[N12] BaPb2V6O18 (space group C2) (remark: doubtful: the cell and its end members may not have kept one structure): energy of mixing from BaV2O6 and PbV2O6 in the C222 structure = -0.067 meV/atom